{"formula": "the reaction Ir(EtCp)(cod)* → Ir(cyclo[CCH2CH2CHCHCH2CH2CH])(EtCp)* + H* on Ir(111) precovered with 3.7 CO per nm²", "case": "1.61 nm² cell, cod: 1,5-cyclooctadiene", "xc": "harmonic transition-state theory on RPBE//rev-vdW-DF2", "remark": "any barrier to entering the layer is left out; may be too fast, as any rise to the separated fragments isn't counted", "log10 of the reaction probability per collision from the gas (300 °C, if the layer doesn't block it)": -18.3}
{"formula": "reaction Ru(dmpd)2* → Ru(dmpd)* + dmpd* on Ru(0001) precovered with 0.6 dmpd per nm²", "case": "1.59 nm² cell, dmpd: 2,4-dimethylpentadienyl", "xc": "harmonic transition-state theory on RPBE//rev-vdW-DF2", "remark": "the path may rise further; any barrier to entering the layer is left out; only an estimate, as no saddle converged; may be too fast, as any rise to the separated fragments isn't counted", "log10 of the reaction probability per collision from the gas (300 °C, if the layer doesn't block it)": -26.1}
{"formula": "the reaction chd* → cyclo[CH2CHCHCHCHCH]* + H* on Mo(110) precovered with 1.8 CH2CHCHCH2 per nm²", "case": "1.12 nm² cell, chd: 1,3-cyclohexadiene", "xc": "harmonic transition-state theory on rev-vdW-DF2", "remark": "this method missed its lab check on clean surfaces' barriers; the layer has a lower arrangement that the search missed; any barrier to entering the layer is left out; may be too fast, as any rise to the separated fragments isn't counted", "log10 of the reaction probability per collision from the gas (300 °C, if the layer doesn't block it)": 0.0}
{"formula": "(CH3)2NNH2* → CH3N(CH2)NH2* + H* on Cp-precovered Rh(111) (1.9 Cp/nm²)", "case": "A = 1.57 nm²", "xc": "harmonic transition-state theory on r2SCAN+rVV10//rev-vdW-DF2", "remark": "the same calculation in rev-vdW-DF2 missed its lab check on clean surfaces' barriers; any barrier to entering the layer is left out; the slab's lower magnetic state isn't used; may be too fast, as any rise to the separated fragments isn't counted", "log10 of the reaction probability per collision from the gas (300 °C, if the layer doesn't block it)": 0.0}